Computed values

Compound & Symmetry & Method & ΔHf [eV per atom] \\
\hline
Tl3PmDy2Se6 & C2/m, #12 & r²SCAN+rVV10 & -1.60 \\